Relaxed structures from a DFT study of these cases:
- a Ga dangling bond (backed by three N) with added H near the interface of SiO2 on GaN(1-100)
- a Ga dangling bond (backed by three N) near the interface of SiO2 on GaN(1-100)

They can include metastable forms and reference structures, such as a clean host or a free molecule. Learned potentials proposed many of the starting structures, and made any amorphous part.

A periodic cell (Ga80H4N80O70Si35, charge +1, net moment 1 μB), relaxed in r2SCAN:
269
Lattice="12.7344 0 0 0 10.3688 0 -0.7418 0.9081 25.2844" pbc="T T T"
Ga 7.207 8.188 0.334
N 10.912 4.67 0.399
Ga 10.915 2.7 0.57
N 4.59 4.879 0.608
Ga 11.068 7.943 0.623
Ga 1.395 8.053 0.599
N 10.842 9.871 0.629
N 1.458 10.043 0.593
Ga 1.398 2.8 0.676
N 1.407 4.748 0.656
N 7.73 4.654 0.701
Ga 4.584 2.917 0.776
Ga 4.423 8.098 0.835
N 4.601 10.04 0.812
N 7.639 10.04 0.822
Ga 7.73 2.731 0.915
H 8.825 7.48 1.054
Ga 12.52 0.24 1.502
Ga 12.502 5.412 1.473
N 12.51 2.183 1.568
Ga 9.401 5.255 1.568
Ga 2.966 5.477 1.596
N 12.602 7.365 1.605
Ga 9.329 0.183 1.694
Ga 2.963 0.312 1.695
N 9.389 2.137 1.697
N 2.984 2.257 1.67
Ga 6.171 5.44 1.658
N 9.579 7.203 1.694
N 2.879 7.416 1.696
N 6.079 7.399 1.669
Ga 6.111 0.321 1.833
N 6.11 2.247 1.806
N 12.51 4.781 3.345
Ga 12.511 2.819 3.415
N 9.358 4.742 3.431
N 2.977 4.817 3.429
Ga 12.545 8.003 3.439
N 12.526 9.965 3.368
Ga 9.371 2.791 3.517
Ga 2.967 2.863 3.503
N 6.156 4.82 3.484
Ga 2.933 8.034 3.525
Ga 6.157 8.029 3.526
Ga 9.369 7.977 3.505
N 9.34 9.922 3.498
N 2.963 9.991 3.49
Ga 6.149 2.867 3.6
N 6.145 9.97 3.585
Ga 1.356 5.427 4.348
Ga 10.963 0.215 4.377
Ga 1.349 0.252 4.378
N 1.358 2.206 4.372
N 4.54 2.211 4.445
N 7.768 2.186 4.435
N 10.961 2.167 4.402
Ga 7.775 5.417 4.391
Ga 10.956 5.406 4.359
Ga 4.548 5.452 4.406
N 1.358 7.378 4.427
N 4.546 7.399 4.416
N 7.763 7.366 4.394
N 10.967 7.36 4.394
Ga 7.764 0.232 4.451
Ga 4.534 0.259 4.461
Ga 1.363 2.833 6.222
Ga 10.94 2.821 6.238
N 1.366 4.788 6.189
N 4.561 4.797 6.231
N 7.763 4.784 6.223
N 10.941 4.777 6.199
Ga 10.962 8.002 6.247
N 1.367 9.972 6.209
N 10.948 9.956 6.212
Ga 4.553 2.844 6.274
Ga 7.766 2.829 6.271
Ga 1.371 8.017 6.266
Ga 4.547 8.02 6.274
Ga 7.758 8.006 6.26
N 4.546 9.97 6.265
N 7.757 9.957 6.262
N 2.952 2.194 7.141
Ga 2.952 5.43 7.143
N 9.364 7.367 7.149
N 6.162 2.194 7.157
N 9.354 2.186 7.175
N 12.519 2.186 7.15
Ga 6.166 5.425 7.155
Ga 9.358 5.414 7.157
Ga 12.521 5.42 7.154
N -0.198 7.372 7.208
N 2.957 7.383 7.201
N 6.151 7.376 7.16
Ga -0.209 10.601 7.16
Ga 2.947 10.609 7.167
Ga 6.15 10.606 7.164
Ga 9.362 10.599 7.158
Ga -0.225 2.829 8.984
Ga 2.96 2.832 8.972
Ga 6.166 2.836 8.996
Ga 9.342 2.827 9.024
N -0.22 4.785 8.989
N 2.955 4.79 8.969
N 6.17 4.789 8.987
N 9.353 4.777 8.992
Ga 6.143 8.011 9.01
Ga 9.37 8.01 8.99
N -0.207 9.959 8.986
N 2.955 9.966 8.988
N 6.144 9.961 8.979
N 9.352 9.965 8.983
Ga -0.179 8.011 9.067
Ga 2.957 8.021 9.066
N 1.369 2.171 9.857
N 4.566 2.18 9.864
N 10.932 2.193 9.938
Ga 1.37 5.449 9.913
Ga 4.558 5.435 9.88
Ga 7.768 5.4 9.938
N 7.764 7.352 9.857
N 10.951 7.36 9.948
Ga 1.377 10.575 9.94
Ga 4.55 10.589 9.912
Ga 7.737 10.618 9.877
Ga 10.944 10.602 9.912
N 7.74 2.205 9.95
Ga 10.93 5.406 9.953
N 4.551 7.385 9.979
N 1.401 7.394 10.08
Ga 1.375 2.863 11.639
Ga 7.773 8.028 11.647
Ga 4.553 2.839 11.67
N 1.36 4.826 11.718
N 4.561 4.797 11.679
N 10.947 9.946 11.723
N 4.53 9.954 11.728
N 7.721 9.973 11.672
Ga 7.712 2.827 11.82
Ga 10.94 2.842 11.781
N 7.785 4.769 11.794
N 10.906 4.789 11.8
Ga 10.957 7.998 11.776
N 1.384 9.927 11.759
Ga 4.574 8.019 11.852
Ga 1.412 8.008 12.025
N 2.948 2.222 12.519
N -0.166 2.14 12.613
N 9.337 2.141 12.644
N 6.25 7.327 12.611
N 9.321 7.415 12.649
Ga 9.325 10.576 12.596
N 6.091 2.133 12.729
Ga 2.982 5.408 12.659
Ga 6.146 5.372 12.656
Ga -0.204 10.541 12.696
Ga 6.134 10.54 12.671
Ga 2.959 10.61 12.723
Ga -0.215 5.363 12.754
Ga 9.342 5.434 12.807
N -0.243 7.316 12.909
N 3.099 7.364 13.113
H 9.367 2.416 13.629
Si 0.034 2.755 14.247
Si 2.89 2.86 14.165
O 2.881 4.447 14.161
O 5.99 4.404 14.186
O 6.096 9.531 14.192
O 9.162 9.768 14.192
H 2.879 10.271 14.197
Si 5.754 2.833 14.338
O -0.194 4.337 14.255
Si 6.374 7.958 14.26
Si 9.218 8.172 14.259
O -0.228 9.61 14.271
Si 12.15 8.07 14.518
O 9.467 5.024 14.58
O 1.505 2.293 14.783
O 4.267 2.346 14.821
Si 3.634 7.478 14.898
O 7.831 7.588 14.894
O 10.606 7.743 14.944
O 5.211 7.07 14.95
O 11.651 1.921 15.062
O 6.654 2.153 15.459
O 3.693 8.92 15.685
O 0.169 7.38 15.762
O 2.854 6.452 15.867
Si 9.36 4.714 16.154
O 7.896 4.148 16.509
Si 11.375 2.308 16.604
O 10.375 3.541 16.605
Si 7.276 2.712 16.836
O 8.262 1.488 17.135
O 9.625 5.887 17.234
O 0.039 2.759 17.267
Si 3.901 9.188 17.288
O 10.798 1.048 17.433
Si 0.098 7.608 17.379
Si 2.788 6.44 17.5
O 0.397 9.19 17.558
O 2.797 10.321 17.648
O 1.247 6.618 17.957
O 3.636 7.738 17.982
O 5.289 9.668 18.005
O 6.338 2.97 18.113
Si 9.369 1.081 18.194
O 3.421 5.125 18.194
O 11.479 7.319 18.196
Si 1.432 10.019 18.465
Si 10.12 6.551 18.612
Si 0.431 2.535 18.817
O 9.042 10.021 18.793
O 0.811 0.994 19.062
O 8.925 7.505 19.131
O 1.637 3.496 19.163
O 9.397 2.23 19.34
O 4.152 2.813 19.374
Si 3.11 4.036 19.361
Si 5.737 2.579 19.547
Si 5.631 9.871 19.603
O 1.816 9.037 19.669
O 11.936 2.949 19.762
Si 8.55 8.9 19.825
O 6.043 1.039 19.887
O 10.44 5.61 19.925
O 6.939 8.997 20.046
Si 10.587 2.394 20.427
O 4.312 9.561 20.522
O 6.346 3.459 20.786
O 3.182 4.667 20.845
Si 2.902 8.793 20.812
O 3.258 7.237 20.883
O 10.892 0.916 20.98
O 8.165 5.353 21.148
O 5.502 5.916 21.172
O 9.424 9.083 21.201
Si 9.763 5.082 21.304
O 10.076 3.501 21.485
Si 6.68 4.856 21.526
Si 3.906 5.929 21.496
O 12.064 8.976 21.769
Si 10.713 9.894 21.775
O 2.07 9.171 22.14
O 10.316 5.758 22.71
Si 0.587 9.293 22.777
O 3.593 5.858 23.1
O 0.291 10.877 23.114
O 6.669 4.83 23.168
O 10.505 10.366 23.309
O 2.613 0.913 23.826
O 8.192 11.057 23.799
O 5.422 11.097 23.867
O 8.293 6.749 24.006
Si 9.901 6.471 24.103
Si 1.075 1.3 24.247
O 5.685 7.008 24.209
O 0.575 8.439 24.15
Si 9.745 1.012 24.261
O 10.098 2.573 24.342
Si 6.925 5.966 24.267
O 0.774 2.864 24.356
Si 4.07 6.702 24.368
O 10.543 7.897 24.372
Si 4.006 1.328 24.483
Si 6.857 1.277 24.472
O 4.088 2.918 24.527
O 3.48 8.174 24.514
O 6.97 2.84 24.589
H 0.69 6.001 24.976
